Computed values

[r²SCAN+rVV10 with HSE06 band edges] ordered Ga0.5Al0.5Sb [P-4m2, no. 115], tungsten in an interstitial position (W_{i}), atomically ordered alloy (remark: a lower state may be missing): zero-phonon line for electron capture in charge state +1 = 0.58 eV, relaxation energy for electron capture in charge state +1 = 0.08 eV, photoluminescence linewidth at 300 K for recombination of a conduction-band electron with the defect in charge state +1 = 0.15 eV
[r²SCAN with semicore states] amorphous indium zinc oxide with an atomic In:Zn ratio of 2:1, O atom (bonded to 3 In and 1 Zn at 1.89 to 2.27 Å), sample 7, generated by quenching, no defect introduced (remark: such values missed their lab check; a learned potential made the glass): oxygen-17 quadrupolar coupling C_Q = -2.20 MHz
[a mean-field microkinetic model on r²SCAN+rVV10//rev-vdW-DF2 (worse than guessing on published processes)] thermal ALD of TaN on N-terminated ε-TaN(10-11) from Ta(CH3)3Cl2, then NH3, then H2, doses: 10 Pa for 2 s then 100 Pa for 10 s then 100 Pa for 10 s, with 5 s purges (remark: this model missed its lab check; the model lacks some of a nitride's states, so a lack of growth may be false; growth from the precursor alone may be false; the model has no sink for the precursor's carbon, so any that stays limits growth; no sign that the precursor is stable; a dose's limit may be the assumed depth at some temperatures): top of the ALD temperature window over a 50 to 400 °C sweep = 400 °C
[GGA-PBEsol] pristine Al(111) slab, band of the umbrella of CH3 bonded to Al (one mode per cell) at the reacting site after the step SiMe3* → SiMe2* + Me* (earlier: SiMe3(NMe2) dissociates at its bond to NMe2), simulation cell of 1.1 nm² (remark: such values missed their lab check in r2SCAN+rVV10; the product may have lower forms): harmonic wavenumber = 1125 cm^-1
[optB88-vdW on rev-vdW-DF2 geometries] bare tetragonal SrTiO3(001), SrO-ended, ordered monolayer of the alcohol C12H26O (R-OH → RO* + H*, R = dodecyl, H* on a surface anion), 4.95 molecules per nm², 3 per cell (remark: not checked against measurements): SAM formation energy per molecule vs the unfunctionalized surface and gas-phase precursor (negative if exothermic) = -2.65 eV
[r²SCAN] amorphous indium gallium oxide with an atomic In:Ga ratio of 1:2, Ga atom (bonded to 5 O; 3.90 Å from the defect) at an O vacancy with two H 3.5 and 4.1 Å away (charge 0; as two H on metals; the missing O was bonded to 1 In and 2 Ga; the metals nearest to the vacant site are Ga at 2.0 Å, In at 2.0 Å, Ga at 2.3 Å, In at 3.0 Å and In at 3.5 Å) (remark: such values missed their lab check; a learned potential made the glass): ⁷¹Ga NMR quadrupolar coupling parameter C_Q = -17.4 MHz, EFG asymmetry parameter η = 0.54
[ωB97M-V/SMD//B3LYP-D4] Cl2-driven aqueous oxidation of Si-H in the Si(OSiH3)3-H model cluster of native silicon oxide, microsolvated by 3 additional waters, 1 mol/L etchant, concerted oxidation (remark: this method missed its lab check; the change with temperature is unreliable): maximum Gibbs energy rise from the reactants or any minimum to a later transition state at 80 °C = 62.6 kJ/mol, log10 of the Eyring rate constant per bond (s⁻¹) at 80 °C and 1 M etchant = 3.6
[harmonic transition-state theory on r²SCAN+rVV10//rev-vdW-DF2] Ti(CH3)Cl2* → Ti(CH3)Cl* + Cl* on the Si/Ti-terminated C54-TiSi2(131) surface (lattice parameters a < b < c) (remark: the same calculation in rev-vdW-DF2 missed its lab check on barriers): base-10 logarithm of the forward reaction rate constant in s⁻¹ at 200 °C = 2.9, base-10 logarithm of the forward reaction rate constant in s⁻¹ at 300 °C = 4.6, base-10 logarithm of the forward reaction rate constant in s⁻¹ at 400 °C = 5.7, log10(k_rev/s⁻¹) at 300 °C, per site at unit coverages = 4.1
[rev-vdW-DF2] *NH3 → *NH2 + *H on Rh(111) predosed with oxygen to 11.9 atoms nm⁻², A = 1.01 nm² (remark: this method missed its lab check on clean surfaces' barriers): forward activation barrier from the adsorbed reactant = 2.13 eV, reverse reaction barrier with respect to separately adsorbed products = 0.64 eV, Ea,app (from the gas-phase reactant) = 0.69 eV, transition-state destabilisation relative to the clean surface, both energies referenced to the gas (positive = less stable) = 0.46 eV
[RPBE ΔSCF on r²SCAN+rVV10 geometries] pristine copper (100) substrate, surface Cu atom (bonded to 8 Cu, and to 2 C of the adsorbate; 0.2 Å above the adsorbate-free surface's top heavy atom) beside intact adsorbed C2H4, θ = 0.99 nm⁻²: BE(Cu 2p3/2) relative to the Fermi edge with single-line experimental calibration = 932.88 eV, EB(Cu 2p3/2) − EB(substrate Cu 2p3/2) = 0.07 eV
[DD-RSH-CAM] c-boron nitride, potassium in an interstitial position (K_{i}) (remark: this charge state isn't settled): shortest K–B bond length, q = -1 = 1.81 angstrom
[rev-vdW-DF2] reaction Ru(C6H6)(chd)* → Ru(cyclo[CCHCHCHCHCH])(chd)* + H* on Al-terminated RuAl(100) precovered with 6.2 CH3 per nm², 1.61 nm² cell, chd: 1,3-cyclohexadiene (remark: this method missed its lab check on clean surfaces' barriers; the barrier may be too high, as the path starts above the reactants' lowest state): forward activation barrier from the adsorbed reactant = 2.22 eV, Ea,app (from the gas-phase reactant) = 1.44 eV
[transition-state theory on r²SCAN+rVV10] H-terminated 4H-SiC(0001) (one H per surface Si atom), etch step (*C)3Si• + CH3F(g) → (*C)3SiF + CH3(g) (the dangling bond taking F from CH3F), in-plane cell area of 0.98 nm² (remark: this method missed its lab check on barriers; a barrierless path may exist; on the hexagonally stacked one of this polytype's two terraces; semilocal DFT tends to lower or remove radicals' barriers): log10 of the reaction rate per free site in s⁻¹ from the gas phase at 1 Torr and 25 °C = -3.8, log10 of the reaction rate per free site in s⁻¹ from the gas phase at 1 Torr and 250 °C = -0.5, log10 of the reaction rate per free site in s⁻¹ from the gas phase at 1 Torr and 600 °C = 1.5, log10 of the rate constant in s⁻¹ for passage from the adsorbed state through the TS at 25 °C = 3.2
[r²SCAN on r²SCAN+rVV10 geometries] H-terminated Si(100)-(2×1) (one H per dimer atom), Sb atom (in C4H12N2Sb; bonded to 2 N, and to Si of the surface) of the adsorbed product of the step Si-H* + Sb(NMe2)3 → Si-Sb(NMe2)2* + HNMe2, θ = 0.85 nm⁻² (remark: the product may have lower forms): ground-state q_Bader(Sb) = 1.10 e
[LC-ωPBE-D3(BJ)/SMD//B3LYP-D4] H2F3⁻-mediated cleavage of the Si-O bond of Si(OH)2F-OH in water, 3 extra explicit H2O, [etchant] = 1 M, associative pathway (remark: this method missed its lab check; the change with temperature is unreliable): log10 of the Eyring rate constant per bond (s⁻¹) at 80 °C and 1 M etchant = 5.5
[CCSD(T)//ωB97X-D3(BJ)] gas-phase dissociative ionization e⁻ + YH(OEt)2 → YH(OEt)⁺ + OEt + 2 e⁻ (remark: not checked against measurements; a structure keeps a stray imaginary mode): 0 K thermochemical threshold energy = 10.73 eV
[r²SCAN] MgO [Fm-3m], N on O's site next to N on O's site, charge +4, C2v symmetry: N-N bond distance at the defect site = 1.129 angstrom, net integrated spin magnetization = 0 Bohr magnetons
[rev-vdW-DF2] Al/Ni-terminated NiAl(110) with N at the transition state for inward diffusion, Γ_N = 10.0 nm⁻² (7 atoms per cell), only the most weakly bound adatom displaced, between the most stable site 0–2.15 Å deep and the most stable site 2.15–4.3 Å deep (remark: the layer reconstructs the surface, and other reconstructions may be lower): N vibrational frequency (lower of two transverse modes, frozen lattice) = 548 cm^-1, higher of the two N vibrational frequencies perpendicular to the path (host atoms fixed) = 677 cm^-1
[LAK on r²SCAN geometries] amorphous gallium zinc oxide with an atomic Ga:Zn ratio of 1:5, Zn atom (bonded to 3 O and 1 H; to 4 O without the defect; 1.71 Å from the defect) at an O vacancy holding two H (charge 0; as two H on metals; the missing O was bonded to 4 Zn; nearest metals Zn at 2.0 Å, Zn at 2.1 Å, Zn at 2.4 Å, Zn at 2.8 Å and Zn at 2.9 Å) (remark: such values missed their lab check; a learned potential made the glass; includes a lasting rearrangement of the glass): ⁶⁷Zn C_Q = 29.0 MHz
[HISS] monoclinic zirconium oxide [P21/c, no. 14], technetium incorporated on the zirconium sublattice (TcZr), spin magnetic moments of 1 and 2 μB in charge states +2 and +1, respectively (remark: the host also self-traps holes; such barriers missed their lab check, and real ones can be far lower): classical activation energy for hole capture at charge +1, from the CC diagram = 0.02 eV, hole capture barrier from Marcus theory (initial charge state +1) = 0.01 eV
[r²SCAN] NbAs [I41md], free-standing 2.95 nm thick (001) film, 20 atomic layers, unlike faces with the top one Nb-terminated, with 8.3 N atoms/nm² adsorbed in an ordered layer on the top face, 300 K, current along the more conductive in-plane <100> axis (remark: not checked against measurements): ballistic conductance per unit width at E − EF = -0.2 eV = 12.3 G₀/nm, ballistic conductance per unit width at E − EF = -0.1 eV = 11.5 G₀/nm, ballistic conductance per unit width at E − EF = +0.1 eV = 6.26 G₀/nm, ballistic conductance per unit width at E − EF = +0.2 eV = 6.48 G₀/nm
[harmonic transition-state theory on r²SCAN+rVV10//rev-vdW-DF2] SiH3CH3(ads) → SiH2CH3(ads) + H(ads) on TaSi2(10-12) (Si termination, Cl precoverage 9.2 nm⁻²), A = 1.53 nm² (remark: the same calculation in rev-vdW-DF2 missed its lab check on clean surfaces' barriers; the surface itself rearranges; the layer has a lower arrangement that the search missed; the layer rearranges into a higher form than its reference, and a lower one may exist; may include a further rebuilding of the surface; the layer is metastable): base-10 logarithm of the forward reaction rate constant in s⁻¹ at 200 °C = -0.4, base-10 logarithm of the forward reaction rate constant in s⁻¹ at 300 °C = 1.4, base-10 logarithm of the forward reaction rate constant in s⁻¹ at 400 °C = 2.7
[ωB97M-V/SMD//B3LYP-D4] TS1 structure on the aqueous-phase pathway for Si–O scission of Si(OSiH3)(OH)2-OH (a molecular model of SiO2) by the H2PO4⁻ anion, 3 further explicit waters, etchant at 1 mol/L, associative path; at this point: Si-O forms: WBI(Si–O_leaving) = 0.66, charge of the central Si in Knizia's intrinsic atomic orbital scheme = 1.89 e, intrinsic atomic orbital (IAO) charge of the departing oxygen = -0.94 e, Si-O Wiberg bond order (forming bond) = 0.23
[rev-vdW-DF2] the reaction SiHCH3* → SiCH3* + H* on Ni/Si-terminated NiSi(010) (axes b < a < c) (remark: this method missed its lab check; no saddle was found on the path): maximum energy along the proposed reaction path, relative to the adsorbed reactant = 0.13 eV